First-principles data

PET-OMAD-S (machine-learned potential) predicts that ordered Ge0.75Si0.25C in Pm, #6 (remark: without LO-TO splitting) has a highest phonon wavenumber at q = 0 (without LO–TO splitting) of 1105 cm⁻¹.
DFT-HSE06 predicts that TaVB4 in P6/mmm, #191 (1:1 superlattice) has a calculated band gap of 0.00 eV.
r²SCAN+D3(BJ) gives 1T-WS2 an average DOS within approximately ±0.4 eV of the Fermi level of 0.395 states/eV per atom and a largest normal-mode wavenumber at the simulation cell's Brillouin-zone center of 391.0 cm⁻¹.
DFT-r2SCAN predicts that K3Ta2NbO9 in Cmmm has an atomic volume of 12.7 Å^3/atom.
DFT-r2SCAN predicts that SnPAsO6 in P312, #149 has a calculated min. direct gap of 3.048 eV.
DFT-HSE06 gives ordered Mg0.5Cd0.5Se0.5Te0.5 in R3m, #160 (at 3 gigapascals) a calculated band gap of 1.92 eV.
DFT-r2SCAN gives Sc3ZnO in P6_3/m, #176 (remark: doubtful) an ab-plane electron-phonon resistivity at room temperature of 187.4 μΩ·cm, a phonon contribution to the c-axis resistivity at room temperature of 152.9 μΩ·cm, an electron-phonon coupling parameter of 0.516 and an average distance an electron travels between collisions at room temperature of 1.452 nm.
r²SCAN+D3(BJ) gives K3P in P6/mmm, #191 (remark: doubtful: it includes the strain energy of another functional's geometry) a formation enthalpy of -0.29 eV atom⁻¹.